Calculated properties

Calculations on Ag at the Σ5 (210)/[001] symmetric tilt GB in body-centred cubic Mo (one impurity atom per 0.89 nm²) with r2SCAN (remark: this method missed its lab check) yield a lowest segregation energy, referenced to a substitutional site in bulk Mo (negative values favour segregation) of -1.20 eV.